Compound	System	Functional	Remark	Initial-state contribution to the In 1s binding energy shift from the average over In atoms in the defect-free film [eV]	Initial-state ΔBE(In 1s) vs. the same atom without the defect [eV]
amorphous In-Ga-Zn oxide (In:Ga:Zn = 2:2:1)	In atom (bonded to 6 O; 2.45 Å from the defect) at interstitial H (charge -1; as a hydroxyl; nearest metals Ga at 2.4 Å, In at 2.4 Å, Zn at 2.5 Å, Zn at 2.7 Å and In at 3.1 Å)	r2SCAN meta-GGA	not checked against measurements; a learned potential made the glass; metals trap two of the electrons, and in HSE06 such forms are almost never as stable as charge +1; includes a lasting rearrangement of the glass; without the cell's charged background, about 0.2 eV higher per unit of positive charge; with the core hole its sign may differ	-0.26	-0.03